Simulation summary

| crystal | space group | case | functional | remark | result |
|---|---|---|---|---|---|
| CuAu2Sr | R-3m | substitutional Ag impurity at the Cu site, substitution level 1/8 | r2SCAN+rVV10 | - | substitution energy 0.01 eV |
| Ca3Zn | Pnma | (010) surface, 14.9 Å film | PBEsol | - | work function 2.67 eV |
| Sc2Ge2Te5 | Cm | (010) surface, 8.8 Å film | r2SCAN | - | calculated band gap 1.14 eV |
| CuB2C8N8 | - | sheet | HSE12 | - | calculated widest gap near the Fermi level 5.655 eV; calculated gap between filled and empty levels 5.655 eV; largest spin moment on one atom 0.835 μB |
| Ga4Se3Te3 (010) | Cm | film thickness 4.0 Å | WC | - | calculated band gap 1.51 eV |
| CoTa5 | P2/m | - | PBEsol | doubtful: it relaxed to a cell whose proportions differ from the given one's by over 8% | density of states within about 0.4 eV of the Fermi level 0.826 states/eV per atom; spin polarisation near the Fermi level 1.65 %; largest spin moment on one atom 0.673 μB |
| Cd5Sc6Si | Cmmm | - | PBEsol | - | formation energy -0.39 eV/atom |
| SnSSe | P2/m | free-standing 2D crystal, thickness of 2 layers | TASK | - | electron affinity 4.88 eV |
| Ba4P2O (110) | Cmce | film thickness 6.5 Å | HISS+SOC | - | electron affinity 1.44 eV |
| MnCaSb2 | P4/nmm | neutral Mn on the Sb site (4-fold site), calculated in a cell of 32 atoms | TASK | not the ground state | spin polarisation near the Fermi level -9.27 %; largest spin moment on one atom 4.440 μB |
| wurtzite magnesium telluride | P63mc | substitutional Be impurity at the Mg site, 6.25% Be-doped | HSE06 | - | lattice constant a 4.533 Å; lattice constant c 7.387 Å; mean distance from the doped site to its 4 nearest neighbours 2.498 Å; change in volume per atom -2.462 % |
| W2Ta2O11 | R-3m | - | rVV10 | doubtful | hole mass (harmonic mean over directions) 2.342 m_e |